Calculated properties

Q: What does RPBE//r2SCAN+rVV10 give for the reaction OH(surface) + HBr(g) → Br(surface) + H2O(g) on rearranged form of amorphous InGaZnO4 with OH, after replacing 6.9 OH per nm² by Br (1.16 nm² cell) (remark: not checked against measurements; a rebuilt layer, which a real surface needn't reach; one patch of a glass that a learned potential made)?
A: The mean reaction energy (from zero up to this coverage) is -0.40 eV and the mean reaction energy (from 5.2 per nm² up to this coverage) is 0.01 eV.

Task: estimate the B2GP-PLYP-D3(BJ)//ωB97X-D3(BJ) result for the gas-phase dissociative ionization e⁻ + GeMeEt → GeEt⁺ + CH3 + 2 e⁻ (remark: not checked against measurements).
Answer: thermochemical threshold energy at 0 K 9.51 eV

Task: estimate the r2SCAN+rVV10 result for the reaction [C2H3O2]* + CoCp2 → C5H5* + [C2H3O2]Co(C5H5) (CoCp2 = bis(cyclopentadienyl)cobalt) at a full inhibitor layer of acetic acid (bound by AcOH + OH* → C2H3O2* + H2O; 3.4 per nm²) on OH-terminated amorphous SiO2 (4.1 OH nm⁻²) (1.45 nm² of surface per supercell) (remark: not checked against measurements; one patch of a glass that a learned potential made; the slab has a lower form).
Answer: reaction energy (from the separated reactants to the adsorbed products) 0.87 eV and reaction energy (from the separated reactants to the separated products) 1.37 eV

Q: What does rev-vdW-DF2 give for the reaction Ti(NH2)F2* → TiF2* + NH2* on N/Ti-terminated TiN(100)?
A: The Ti-N distance in the transition state (breaking bond) is 2.96 Å, the magnitude of the transition state's imaginary frequency (rigid slab) is 246 cm-1, the net Bader charge on the adsorbate in the transition state is -0.64 e and the zero-point correction to the forward barrier is -0.02 eV.

Q: What does r2SCAN+rVV10 give for a C atom (bonded to 3 H and Al; one of 3 alike) of intact adsorbed AlMe3 on Si(100)-(2×1) with every dimer capped by one OH and one H, the OH groups aligned on one side of the row (0.85 nm⁻² coverage) (remark: at best metastable, as a reacted form is lower)?
A: The shortest bond length C-H is 1.09 Å, the longest bond length C-H is 1.10 Å, the bond length C-Al is 1.98 Å and the height above the adsorbate-free surface's top heavy atom is 1.0 Å.

Q: What does harmonic transition-state theory on r2SCAN+rVV10//rev-vdW-DF2 give for the formation of CH2* and CH* from CH2CH* on (10-11)-oriented hexagonal MoSi2 with a terminating Si layer (remark: the same calculation in rev-vdW-DF2 missed its lab check on barriers)?
A: The log10 of the forward rate constant in s⁻¹ (200 °C) is 2.5, the log10 of the forward rate constant in s⁻¹ (300 °C) is 4.3, the log10 of the forward rate constant in s⁻¹ (400 °C) is 5.6 and the log10 of the backward rate constant in s⁻¹ (300 °C, per site at unit coverages) is 1.3.

Task: estimate the harmonic transition-state theory on r2SCAN+rVV10//rev-vdW-DF2 result for the reaction NH3* + F* → NH2* + HF* on Ru(0001) (remark: the same calculation in rev-vdW-DF2 missed its lab check on barriers).
Answer: log10 of the backward rate constant in s⁻¹ (300 °C, per site at unit coverages) 10.6

Q: What does RPBE//rev-vdW-DF2 give for an adlayer of atomic Si on Si-terminated tetragonal WSi2(112) (slab area 1.24 × 10⁻¹⁴ cm² per cell) (remark: not checked against measurements; the surface itself rearranges; lies above a mixture of thinner and denser layers in rev-vdW-DF2)?
A: The mean formation energy per adsorbate (9.6 per nm², against SiH4(g) and H2(g)) is 0.20 eV.